compound, case, method, remark, oxygen-17 quadrupolar coupling C_Q [MHz]
amorphous InGaZnO4 with a low mass density of 5.53 g cm⁻³, "O atom (bonded to 1 In, 1 Ga and 1 Zn; 3.86 Å from the defect) at an O vacancy (charge 0; the missing O was bonded to 1 In and 2 Ga; nearest metals Ga at 1.5 Å, In at 1.7 Å, Ga at 2.5 Å, Zn at 3.3 Å and In at 3.4 Å)", LAK on r²SCAN geometries, such values missed their lab check; a learned potential made the glass, 4.63